When Ta2Co3Ru [#166] is calculated with PET-OMat-S (machine-learned potential), the Hill-averaged shear modulus G_H is 107.7 GPa, the modulus of elasticity (Hill average) is 280.8 GPa, the maximum zone-centre phonon frequency ω_max of the modelled cell is 348.2 cm^-1, the polycrystalline Poisson's ratio ν (Hill average) is 0.304, the longitudinal acoustic velocity (polycrystalline average) is 5.375 km/s and the shear sound speed (polycrystalline) is 2.853 km/s.